Simulation summary

| crystal | case | method | force pulling the W back (at 16.19 fs) [eV/Å] | force pulling the W back (at 31.59 fs) [eV/Å] | force pulling the W back (at 49.19 fs) [eV/Å] | force pulling the W back (at 68.99 fs) [eV/Å] | force pulling the W back (at 94.83 fs) [eV/Å] | force pulling the W back (at 124.83 fs) [eV/Å] |
|---|---|---|---|---|---|---|---|---|
| initially adsorbate-free W(110) slab with H added at an areal density of 3.5 nm⁻² | recoil ejection of W from the surface, outward kick perpendicular to the surface on the W atom (10 W-W plus 1 W-H surface bonds, 1.06 Å below the top atom), 0.85 nm² supercell at 0 K, one trajectory after 11.21 eV recoil | r2SCAN molecular dynamics | 3.55 | 3.15 | 3.91 | 3.55 | 2.64 | 1.87 |